## Hf4Te3Se (C2, #5)
hybrid DFT (HSE06) results
heat of formation: -0.90 eV atom⁻¹

## FeAsTe (P21/c, #14)
DFT-LDA results
remark: doubtful: it includes the strain energy of another functional's geometry
heat of formation: -0.40 eV atom⁻¹

## ScAg2In (Fm-3m)
hybrid DFT (HSE06) results
remark: doubtful: it includes the strain energy of another functional's geometry
heat of formation: -0.36 eV atom⁻¹

## CdAgPdHf (F-43m, #216)
RPA@r2SCAN results
heat of formation: -0.30 eV atom⁻¹